{"formula": "Cu replacing Si at the (114)[11̄0] STGB in C11b MoSi₂", "case": "one solute per 0.81 nm² of boundary area", "xc": "PBEsol", "remark": "not checked against measurements", "ΔE_seg for the lowest-energy segregation site, bulk MoSi₂ substitutional reference (negative = attractive) [eV]": -1.29}
{"formula": "Mo-site Al substitution at the coincidence interface joining tetragonal MoSi₂(110) to Si-terminated 3C-SiC(111)", "case": "solute occupying an Mo site 1.2 Å from the interface plane, one per 0.71 nm², surface cells matched 4:9, rotated by 0.1°, SiC strained -2% and -2.3%", "xc": "r2SCAN", "remark": "not checked against measurements; an idealized interface, with no sites tried inside the SiC", "segregation energy relative to a substitutional site in bulk MoSi₂ (negative = favorable segregation) [eV]": -1.90}